With rev-vdW-DF2, we obtain for Rh(EtCp)(CO)2 adsorbed on Rh(111) precovered with 7.6 O per nm² (1.57 nm² cell) (remark: this method missed its lab check on clean surfaces; the layer rearranges into a higher form than its reference, and a lower one may exist; it may split as it lands; the layer has a lower arrangement that the search missed; the search may have missed a lower arrangement of the layer) a ΔΔE_ads vs. clean surface (positive = weaker binding) of 0.91 eV. With r2SCAN+rVV10//rev-vdW-DF2, we obtain for CH3CH(CH3)OH on Ru(0001) with 1.9 preadsorbed MeCp ligands per nm² (1.59 nm² cell) (remark: the same calculation in rev-vdW-DF2 missed its lab check on clean surfaces; the clean surface's cell may differ in width) a ΔΔE_ads vs. clean surface (positive = weaker binding) of 0.15 eV. Calculations on the CH3CHOH adsorbate on molybdenum (110) with ethylbenzene preadsorbed at an areal density of 1.7 nm⁻² (1.75 nm² cell, PhEt: ethylbenzene) with rev-vdW-DF2 (remark: this method missed its lab check on clean surfaces; the search may have missed a lower arrangement of the layer; the clean surface's cell may differ in width) yield a ΔΔE_ads vs. clean surface (positive = weaker binding) of 0.23 eV. With r2SCAN+rVV10//rev-vdW-DF2, we obtain for Ir(EtCp)(cod) adsorbed on Ir(211) precovered with 7.7 CO per nm² (1.82 nm² cell, cod: 1,5-cyclooctadiene) (remark: the same calculation in rev-vdW-DF2 missed its lab check on clean surfaces; an adsorbate's ring lies on the surface, and has nearly left its metal; it binds differently on the clean surface) a ΔΔE_ads vs. clean surface (positive = weaker binding) of 2.83 eV.